DFT results

delafossite AgLuO2
functional: DFT-PBEsol
m_e*: 0.50 m_e